Simulation summary

| compound | functional | remark | result |
|---|---|---|---|
| InAs0.3125P0.6875/In0.375Ga0.625As on InAs0.3125P0.6875(001) | HSE06 + spin-orbit coupling | - | barrier height for electrons going from InAs0.3125P0.6875 to In0.375Ga0.625As -0.184 eV; barrier height for holes going from InAs0.3125P0.6875 to In0.375Ga0.625As -0.359 eV; theoretical energy gap of InAs0.3125P0.6875 1.007 eV; theoretical energy gap of In0.375Ga0.625As 0.464 eV |
| WSi2(001)/CuPN2(101) interface | r2SCAN+rVV10 | this method failed a lab check: work of separation | separation work 2.86 J/m2 |